Formula & Symmetry & System & Theory & Remark & Substitution energy E_sub [eV] \\
\hline
Ir1 Ni1 V6 & Pm3̄ & substitutional Mn on the Ni site (Mn_Ni), sublattice concentration 1/4 & HSE & - & 1.09 \\
Al6 Co1 Cu3 & P3m1 & substitutional Hg on the Al site (Hg_Al) (site 6 of 6), sublattice concentration 1/18 & r2SCAN+rVV10 & doubtful & 1.03 \\
Br2 H1 K1 & I4/mcm & substitutional Cl on the Br site (Cl_Br), sublattice concentration 1/16 & r2SCAN+rVV10 & - & -0.37 \\
Li2 Nb1 O3 & C2/m & substitutional vanadium on the Nb site, sublattice concentration 1/6 & r²SCAN & - & -0.19 \\